Formula; Space group; Case; Theory; Remark; Result; observed
orthorhombic Al₄TeSeS₂; Fmm2; -; DFT (PBE); -; electronic density of states near the Fermi level (within about 0.2 eV) 0.104 states/eV per atom; -
rhombohedral Hf₂Nb₃N₅; R3̄m; 10 GPa; DFT (r2SCAN); -; average volume per atom 10.8 Å^3/atom; -
rhombohedral Sc₄Te₂Se; R3̄m; biaxial ε∥ = -1%, (0001) plane; PET-OMAD-S (machine-learned potential); -; "strain energy per atom 1.292 meV per atom; mean in-plane stress (negative in compression) -1.002 GPa"; -
HfZrS₄; -; ultrathin sheet, +6% equibiaxial in-plane strain; WC; -; me* 0.53 m_0; -
Ga2AlSb3; I-4m2; -2% biaxial strain in the (001) plane; DFT (PBEsol); -; "strain energy per atom 6.418 meV per atom; mean in-plane stress (negative in compression) -1.785 GPa"; -
rhombohedral BiFeO₃; R3c; -; revPBE; not the ground state; magnetic moment per atom 0.70 μ_B/atom; BiFeO3 (perovskite): saturation moment per atom = 0.01 μB (in a saturating field, 5 K, weak ferromagnetism of canted antiferromagnet, epitaxial film, SQUID magnetometry)
LaCu2Ge2; I4/mmm; -; DFT (PBEsol); -; electronic density of states near the Fermi level (within about 0.2 eV) 0.281 states/eV per atom; -
hexagonal AgCl; P6₃/mmc; -; DFT (r2SCAN); -; energy relative to the rock-salt phase 37.72 meV per atom; -
trigonal Al₂InGaO₆; P3̄m1; biaxial ε∥ = -0.8%, (0001) plane; MACE-MPA-0 (machine-learned potential); -; average volume per atom 10.4 Å^3/atom; -
monoclinic AlNbO₄; C2/m; uniaxial strain ∥ [100]: +1.2%; DFT (PBEsol); -; "strain energy per atom 1.056 meV per atom; stress along the uniaxial loading direction (positive for tension) 2.605 GPa"; -
rhombohedral HfTi₃N₄; R3̄m; uniaxial strain ∥ [0001]: -1%; DFT (r2SCAN); -; average volume per atom 10.0 Å^3/atom; -
tetragonal Ag₂ZnSnS₄; I4̄2m; biaxial ε∥ = -0.75%, (110) plane; optB88-vdW; -; average volume per atom 23.7 Å^3/atom; -